Simulation summary

Q: What does r2SCAN+rVV10 give for FeLaO6Ra2 (Fm-3m) (remark: not the ground state)?
A: The heat of formation is -2.68 eV per atom.

Task: estimate the DFT-PBEsol result for Hf2InZr3 (P4/mmm).
Answer: heat of formation -0.11 eV per atom